Simulation summary

With r²SCAN + harmonic transition-state theory, we obtain for a near-interface Si dangling-bond defect backed by one N and two C at nitrided SiO2 on 4H-SiC(11-20) (0.6 Å into the 4H-SiC from interface 2, total charge +1, reaction: Si-H + H in a bond of the channel → bare Si + H2) (remark: one path at one site in one model; the bonds that change differ from those named; only H's modes are counted; no tunnelling; the same calculation in HSE06 missed its lab check) a kinetic isotope effect on the forward rate, hydrogen over deuterium (at 125 °C) of 2.8, a kinetic isotope effect on the forward rate, hydrogen over deuterium (at 400 °C) of 2.0, a kinetic isotope effect on the reverse rate, hydrogen over deuterium (at 125 °C) of 1.8 and a kinetic isotope effect on the reverse rate, hydrogen over deuterium (at 400 °C) of 1.8.
Calculations on a Si dangling bond (backed by two O and one Si) near the interface of SiO2 on Si0.75Ge0.25(110) strained to Si (1.4 Å into the amorphous SiO2 from interface 1, total charge 0, reaction: Si-H + H2O → Si-OH + H2) with r²SCAN + harmonic transition-state theory (remark: one path at one site in one model; only H's modes are counted; no tunnelling; not checked against measurements) yield a kinetic isotope effect on the forward rate, hydrogen over deuterium (at 125 °C) of 4.5 and a kinetic isotope effect on the forward rate, hydrogen over deuterium (at 400 °C) of 2.6.
With r²SCAN + harmonic transition-state theory, we obtain for near-interface oxygen vacancy in a-SiO2/a-InGaZnO4, structural model 2 (5.4 Å into the amorphous SiO2 from interface 1, total charge 0, reaction: Si-Si + H2O → Si-OH + H-Si) (remark: one path at one site in one model; may include a change elsewhere in the stack; only H's modes are counted; no tunnelling; not checked against measurements) a kinetic isotope effect on the forward rate, hydrogen over deuterium (at 125 °C) of 4.4, a kinetic isotope effect on the forward rate, hydrogen over deuterium (at 400 °C) of 2.6, a kinetic isotope effect on the reverse rate, hydrogen over deuterium (at 125 °C) of 2.5 and a kinetic isotope effect on the reverse rate, hydrogen over deuterium (at 400 °C) of 1.9.
With r²SCAN + harmonic transition-state theory, we obtain for a dangling bond on an N atom bonded to two Si atoms close to the interface of nitrided SiO2 with Si(110) (0.3 Å into the amorphous SiO2 from interface 2, total charge +1, reaction: among the atoms of N-H + H on an anion, a step that breaks Si-Si, Si-H, Si-H and N-H and forms Si-N, Si-Si and H-H) (remark: one path at one site in one model; a more direct path may be much lower; more than one step, with one saddle converged; a lower spin state wasn't relaxed; only H's modes are counted, with one too many at the saddle; no tunnelling; not checked against measurements) a kinetic isotope effect on the forward rate, hydrogen over deuterium (at 125 °C) of 0.9, a kinetic isotope effect on the forward rate, hydrogen over deuterium (at 400 °C) of 1.0, a kinetic isotope effect on the reverse rate, hydrogen over deuterium (at 125 °C) of 0.6 and a kinetic isotope effect on the reverse rate, hydrogen over deuterium (at 400 °C) of 0.9.